AlGa₄PAs₄ (R3m, No. 160) (ε_biax = -1.5% in the (0001) plane) was studied in GGA-PBEsol, where its volume equals 21.7 Å³/atom.